Simulation summary

crystal  symmetry  theory  result
LaZn2As2  P-3m1  DFT (r2SCAN)  C11 112 GPa; C12 43.2 GPa; C13 59.8 GPa; C33 119 GPa; C44 39.9 GPa; C14 14.9 GPa
Al2CaSb2O7  R32  DFT (r2SCAN)  C11 140 GPa; C12 70.6 GPa; C13 22.5 GPa; C33 118 GPa; C44 17.3 GPa; C14 1.7 GPa
La2BaO4  Pnma  DFT (r2SCAN)  C44 46.2 GPa; C55 39.5 GPa; C66 38.5 GPa
La6PtAg5  Cmmm  DFT (r2SCAN)  C44 15.8 GPa; C55 17.9 GPa; C66 13.1 GPa
ordered Sn0.5Ge0.5S2  C2/m  r²SCAN+rVV10  C44 45.4 GPa; C55 30.2 GPa; C66 19.3 GPa; C15 -10.6 GPa; C25 -12.3 GPa; C35 -39.9 GPa
C10H5BrCl2N2  P21  r²SCAN+rVV10  C44 2.5 GPa; C55 5.7 GPa; C66 2.5 GPa; C15 2.4 GPa; C25 0.7 GPa; C35 1.8 GPa
In7Mg12Ca2  P-3  DFT (r2SCAN)  C11 84.6 GPa; C12 26.3 GPa; C13 33.1 GPa; C33 41.5 GPa; C44 25.6 GPa; C14 -2.0 GPa
SrCF  C2/m  DFT (r2SCAN)  C46 13.6 GPa
Mn2CuO6  P-31m  r²SCAN+U+rVV10  C11 311 GPa; C12 109 GPa; C13 19.8 GPa; C33 44.4 GPa; C44 10.4 GPa; C15 2.6 GPa
NiCoScB2  I-4m2  DFT (r2SCAN)  C11 388 GPa; C12 168 GPa; C13 125 GPa; C33 353 GPa; C44 168 GPa; C66 217 GPa
Al4Ga2Zn  R-3m  DFT (r2SCAN)  C11 110 GPa; C12 63.4 GPa; C13 67.9 GPa; C33 111 GPa; C44 20.3 GPa; C14 -1.6 GPa
CdGeO3 ilmenite  R-3  DFT (r2SCAN)  C15 15.1 GPa
Zn2SnGeN4  I-4  DFT (r2SCAN)  C11 229 GPa; C12 132 GPa; C13 138 GPa; C33 238 GPa; C44 122 GPa; C66 117 GPa
Ca3Pd3Al8  C2/m  DFT (r2SCAN)  C44 54.5 GPa; C55 37.4 GPa; C66 47.5 GPa; C15 -3.9 GPa; C25 -14.3 GPa; C35 14.6 GPa
V2Fe3Pt3  Pmmm  DFT (r2SCAN)  C11 274 GPa; C12 148 GPa; C13 134 GPa; C22 277 GPa; C23 158 GPa; C33 277 GPa
AuPt4Mn3  Pmmm  DFT (r2SCAN)  C11 264 GPa; C12 158 GPa; C13 156 GPa; C22 262 GPa; C23 134 GPa; C33 259 GPa
BaMg2Sb2  P-3m1  r²SCAN+rVV10  C11 78.5 GPa; C12 23.2 GPa; C13 22.7 GPa; C33 74.8 GPa; C44 31.2 GPa; C14 8.0 GPa
In2MnAgTe4  Fmm2  r²SCAN+rVV10  C11 47.0 GPa; C12 31.2 GPa; C13 24.7 GPa; C22 71.8 GPa; C23 42.0 GPa; C33 33.8 GPa
Pt5Fe2  C2/c  DFT (r2SCAN)  C44 53.0 GPa; C55 91.8 GPa; C66 63.3 GPa; C15 -3.8 GPa; C25 -9.4 GPa; C35 -5.4 GPa
TlAs4O6Br  P6/mmm  r²SCAN+rVV10  C11 164 GPa; C12 64.6 GPa; C13 15.2 GPa; C33 39.3 GPa; C44 9.6 GPa
ZnCa2SbAs  P21/m  r²SCAN+rVV10  C44 25.9 GPa; C55 7.2 GPa; C66 28.9 GPa; C15 10.9 GPa; C25 1.3 GPa; C35 -4.6 GPa
Al4Ca5  C2/m  DFT (r2SCAN)  C44 28.2 GPa; C55 17.3 GPa; C66 27.9 GPa; C15 -7.0 GPa; C25 3.2 GPa; C35 -10.0 GPa
Sn2MnBiSe5  Cmc21  r²SCAN+rVV10  C11 51.3 GPa; C12 11.3 GPa; C13 22.1 GPa; C22 41.2 GPa; C23 13.8 GPa; C33 28.0 GPa
CoPt  C2/m  DFT (r2SCAN)  C44 72.8 GPa; C55 74.2 GPa; C66 35.2 GPa; C15 41.9 GPa; C25 -13.1 GPa; C35 -21.8 GPa